Computed values

Ti<sub>2</sub>AlN (space group P6<sub>3</sub>/mmc), MAX phase, relaxed shear along [2-1-10] on (0001)
functional: DFT-r2SCAN
strain energy (at 15.4% shear strain): 112.9 meV/atom
strain energy (at 17.5% shear strain): 137.7 meV/atom
strain energy (at 21% shear strain): 171.4 meV/atom

PtAl<sub>2</sub> (space group Fm-3m), CaF2 prototype, biaxial strain ε<sub>xx</sub> = ε<sub>yy</sub> > 0 with σ<sub>zz</sub> = 0, z normal to (100)
functional: DFT-r2SCAN
remark: past the first instability in r2SCAN
strain energy (at 24% biaxial strain): 842.8 meV/atom
strain energy (at 26% biaxial strain): 951.9 meV/atom
strain energy (at 28% biaxial strain): 1061.5 meV/atom
strain energy (at 30% biaxial strain): 1170.9 meV/atom